rev-vdW-DF2//r2SCAN+rVV10 predicts that the reaction 1/2 O2(g) → O(surface) on initially bare CoSi2(111), ending in a Si-Co-Si trilayer, after adsorbing 0.9 O per nm² (1.10 nm² cell) (remark: not checked against measurements) has a coverage-averaged reaction energy, 0 → this coverage of -2.59 eV. HSE06//r2SCAN+rVV10 predicts that the reaction HF(g) → F(surface) + 1/2 H2(g) on bare 2×2-reconstructed Si(111) containing adatoms and rest atoms, following fluorine adsorption to 1.3 × 10¹⁴ cm⁻² (1.53 nm² cell) (remark: r2SCAN+rVV10 missed its lab check on metals) has a coverage-averaged reaction energy, 0 → this coverage of -1.86 eV. rev-vdW-DF2//r2SCAN+rVV10 predicts that the reaction 1/2 I2(g) → I(surface) on I-covered Ru(0001) at a coverage of 11.9 I atoms/nm², starting from the clean surface (0.76 nm² cell) (remark: r2SCAN+rVV10 missed its lab check; a rebuilt layer, which a real surface needn't reach) has a coverage-averaged reaction energy, 0 → this coverage of -1.11 eV and a ΔEr averaged over the coverage interval starting at 7.9 nm⁻² and ending at this coverage of 0.01 eV. r2SCAN+rVV10 predicts that the reaction H2O(g) → O(surface) + H2(g) on reconstructed clean C54-TiSi2(001) after adsorption of 15.3 O per nm² (1.57 nm² cell) (remark: not checked against measurements; a rebuilt layer, which a real surface needn't reach) has a coverage-averaged reaction energy, 0 → this coverage of -1.83 eV. r2SCAN+rVV10 predicts that the reaction HCl(g) → Cl(surface) + 1/2 H2(g) on initially bare Rh(100), after adsorbing 10.5 Cl per nm² (1.15 nm² cell) (remark: this method missed its lab check; its electronic state is in doubt; r2SCAN+rVV10's magnetism here may be an artefact) has a coverage-averaged reaction energy, 0 → this coverage of -1.08 eV. rev-vdW-DF2//r2SCAN+rVV10 predicts that the reaction 1/2 F2(g) → F(surface) on hexagonal 4H-SiC(11-20), initially bare, with F adsorbed at 18.6 per nm² (1.07 nm² cell) (remark: r2SCAN+rVV10 missed its lab check on metals; a rebuilt layer, which a real surface needn't reach) has a coverage-averaged reaction energy, 0 → this coverage of -4.01 eV and a ΔEr averaged over the coverage interval starting at 14.9 nm⁻² and ending at this coverage of -3.22 eV. HSE06//r2SCAN+rVV10 predicts that the reaction OH(surface) + 1/2 Br2(g) → Br(surface) + 1/2 O2(g) + 1/2 H2(g) on hydroxylated bixbyite Y2O3(111), with 3.1 bridging OH per nm², after replacing 0.5 OH per nm² by Br (1.94 nm² cell) (remark: not checked against measurements) has a coverage-averaged reaction energy, 0 → this coverage of 0.84 eV. rev-vdW-DF2//r2SCAN+rVV10 predicts that the reaction 1/2 O2(g) → O(surface) on diamond(111), with one H on each top C atom, after adsorbing 9.1 O per nm² (0.88 nm² cell) (remark: r2SCAN+rVV10 missed its lab check on metals) has a coverage-averaged reaction energy, 0 → this coverage of -1.82 eV and a ΔEr averaged over the coverage interval starting at 2.3 nm⁻² and ending at this coverage of -1.87 eV. r2SCAN+rVV10 predicts that the reaction O(surface) + 1/2 S2(g) → S(surface) + 1/2 O2(g) on initially bare rutile SnO2(110), after replacing 1.6 O per nm² by S (1.29 nm² cell) (remark: not checked against measurements; sensitive to the slab's thickness) has a coverage-averaged reaction energy, 0 → this coverage of 1.00 eV. r2SCAN+rVV10 predicts that the reaction N(surface) + 3 HF(g) → 3 F(surface) + NH3(g) on originally bare ZrN(100) in which 7.2 N per nm² were replaced by 3 F apiece (0.84 nm² cell) (remark: not checked against measurements; a rebuilt layer, which a real surface needn't reach) has a coverage-averaged reaction energy, 0 → this coverage of -4.12 eV and a ΔEr averaged over the coverage interval starting at 4.8 nm⁻² and ending at this coverage of -3.76 eV. RPBE//r2SCAN+rVV10 gives the reaction OH(surface) + 1/2 Br2(g) → Br(surface) + 1/2 O2(g) + 1/2 H2(g) on β-Si3N4(0001) with 6.0 OH and 6.0 NH per nm², after replacing 0.7 OH per nm² by Br (1.50 nm² cell) (remark: not checked against measurements; the starting surface has a lower form) a coverage-averaged reaction energy, 0 → this coverage of 2.27 eV. rev-vdW-DF2//r2SCAN+rVV10 predicts that the reaction O(surface) + H2S(g) → S(surface) + H2O(g) on initially bare tetragonal SrTiO3(001), SrO-ended, after replacing 0.8 O per nm² by S (1.21 nm² cell) (remark: not checked against measurements) has a coverage-averaged reaction energy, 0 → this coverage of -1.22 eV. HSE06//r2SCAN+rVV10 predicts that the reaction HF(g) → HF(surface, split or whole) on MgO(111) surface after fluorination (13.1 F in bridging sites per nm²) and adsorption of 2.2 HF per nm² (0.92 nm² cell) (remark: not checked against measurements) has a coverage-averaged reaction energy, 0 → this coverage of -0.17 eV and a ΔEr averaged over the coverage interval starting at 1.1 nm⁻² and ending at this coverage of -0.27 eV. r2SCAN+rVV10 predicts that the reaction H(surface) + 1/2 Br2(g) → Br(surface) + 1/2 H2(g) on Ge(110):H, one H on each top Ge atom, after substituting Br for 0.7 H per nm² (1.36 nm² cell) (remark: this method missed its lab check on metals) has a coverage-averaged reaction energy, 0 → this coverage of -1.44 eV. r2SCAN+rVV10 gives the reaction F(g) → F(surface) on F-covered cubic TaN(100) at a coverage of 15.6 F atoms/nm², starting from the clean surface (0.77 nm² cell) (remark: not checked against measurements; a rebuilt layer, which a real surface needn't reach; r2SCAN+rVV10's magnetism here may be an artefact; the slab may be too thin; the starting surface has a lower form) a coverage-averaged reaction energy, 0 → this coverage of -5.54 eV. HSE06//r2SCAN+rVV10 gives the reaction H2O(g) → O(surface) + H2(g) on initially unpassivated GaAs(110) with oxygen adsorbed to an areal density of 26.6 atoms/nm² (1.35 nm² cell) (remark: r2SCAN+rVV10 missed its lab check on metals; a rebuilt layer, which a real surface needn't reach) a coverage-averaged reaction energy, 0 → this coverage of 0.38 eV. RPBE//r2SCAN+rVV10 predicts that the reaction O(surface) + F2(g) → 2 F(surface) + 1/2 O2(g) on TiO2 (anatase) (001) surface, clean before treatment, with O loss of 10.9 atoms/nm² compensated by 2 F per lost O (1.28 nm² cell) (remark: not checked against measurements; a rebuilt layer, which a real surface needn't reach; the starting surface has a lower form) has a coverage-averaged reaction energy, 0 → this coverage of -4.16 eV. (RPA+rSE)@PBEsol//r2SCAN+rVV10 gives the reaction OH(surface) + HBr(g) → Br(surface) + H2O(g) on hydroxylated monoclinic ZrO2 (001) slab, 7.5 bridging OH per nm², 0.9 OH per nm² replaced by Br (1.07 nm² cell) (remark: not checked against measurements; rSE may overbind here) a coverage-averaged reaction energy, 0 → this coverage of 0.09 eV. rev-vdW-DF2//r2SCAN+rVV10 gives the reaction HI(g) → I(surface) + 1/2 H2(g) on initially bare InP(110), after adsorbing 12.2 I per nm² (1.47 nm² cell) (remark: r2SCAN+rVV10 missed its lab check on metals; a lower structure may exist; a rebuilt layer, which a real surface needn't reach) a coverage-averaged reaction energy, 0 → this coverage of -0.91 eV. r2SCAN+rVV10 gives the reaction NH2(surface) + HCl(g) → Cl(surface) + NH3(g) on GaN(0001), with NH2 on three in four of the top Ga atoms and NH3 on the rest, after replacing 8.6 NH2 per nm² by Cl (1.05 nm² cell) (remark: not checked against measurements; the polar slab has an unscreened field) a coverage-averaged reaction energy, 0 → this coverage of -0.84 eV and a ΔEr averaged over the coverage interval starting at 5.7 nm⁻² and ending at this coverage of -0.52 eV. rev-vdW-DF2//r2SCAN+rVV10 gives the reaction HCl(g) → Cl(surface) + 1/2 H2(g) on Cl-covered Ta(110) at a coverage of 19.6 Cl atoms/nm², starting from the clean surface (0.92 nm² cell) (remark: r2SCAN+rVV10 missed its lab check; a rebuilt layer, which a real surface needn't reach) a coverage-averaged reaction energy, 0 → this coverage of -1.24 eV. (RPA+rSE)@PBEsol//r2SCAN+rVV10 gives the reaction N(surface) + 3 HF(g) → 3 F(surface) + NH3(g) on AlN(0001), with three F for every four top Al atoms, after replacing 2.0 N per nm² by 3 F each (1.00 nm² cell) (remark: not checked against measurements; a rebuilt layer, which a real surface needn't reach; the polar slab has an unscreened field) a coverage-averaged reaction energy, 0 → this coverage of -4.51 eV. RPBE//r2SCAN+rVV10 gives the reaction 1/2 N2(g) → N(surface) on N-covered W(110) at a coverage of 14.2 N atoms/nm², starting from the clean surface (0.85 nm² cell) (remark: r2SCAN+rVV10 missed its lab check; a rebuilt layer, which a real surface needn't reach) a coverage-averaged reaction energy, 0 → this coverage of -0.92 eV and a ΔEr averaged over the coverage interval starting at 10.6 nm⁻² and ending at this coverage of -0.14 eV. r2SCAN+rVV10 gives the reaction HF(g) → F(surface) + 1/2 H2(g) on initially bare Nb(110), after adsorbing 26.1 F per nm² (0.92 nm² cell) (remark: this method missed its lab check; a rebuilt layer, which a real surface needn't reach) a coverage-averaged reaction energy, 0 → this coverage of -1.67 eV.